{"compound": "reaction Ni(iPr-amd)2* → Ni(iPr-amd)* + iPr-amd* on Ni/Si-terminated NiSi(111) precovered with 0.6 iPr-amd per nm²", "system": "1.54 nm² cell, iPr-amd: N,N'-diisopropylacetamidinate", "method": "rev-vdW-DF2", "remark": "the surface itself rearranges; the layer rearranges into a higher form than its reference, and a lower one may exist; DFT didn't follow the whole path", "length of the breaking Ni-N bond in the transition state [angstrom]": 2.07, "magnitude of the TS imaginary frequency with the slab atoms held fixed [1/cm]": 70, "q_Bader(ads) at the TS [e]": -1.33, "ZPE correction to Ea,fwd [eV]": -0.01}